Computed values

Crystal  Symmetry  System  experiment  Functional  Work function Φ [eV]
PdPtIn2  No. 123  (102) surface  -  DFT (r2SCAN)  4.54
ZrRuTe  No. 129  (001) surface  -  DFT (r2SCAN)  4.76
dinickel boride  No. 64  (110) surface, without spin polarization  -  DFT (r2SCAN)  4.71
B31 nickel monosilicide  -  (012) surface, without spin polarization  NiSi (Pnma): work function 4.84 eV (approximate value)  DFT (PBEsol)  4.69
BaCuGa  No. 12  (20-1) surface  -  DFT (r2SCAN)  1.97
Ac3Mg3Ni2Zn  No. 189  (10-11) surface, without spin polarization  -  DFT (PBEsol)  3.12
AcCuAs2  No. 139  (103) surface  -  r2SCAN+rVV10  3.40
VCo2B4  No. 71  (101) surface, without spin polarization  -  DFT (r2SCAN)  4.99
ScRu3Be2Al6  No. 191  (10-11) surface  -  DFT (PBEsol)  3.95
ScTaAl2  I4/mmm  (101) surface  -  DFT (r2SCAN)  3.20
TaGa2Al  No. 139  (110) surface  -  DFT (r2SCAN)  4.04
dizirconium trioxide  No. 137  (001) surface  -  DFT (r2SCAN)  3.26
ScHfB3  No. 63  (001) surface  -  DFT (r2SCAN)  3.64
Rh3Cu2Al4  No. 139  (001) surface  -  DFT (r2SCAN)  4.69
LiRe3N6  P63/mcm  (0001) surface  -  DFT (r2SCAN)  5.43
antiperovskite La3AlC  -  (110) surface  -  r2SCAN+rVV10  2.17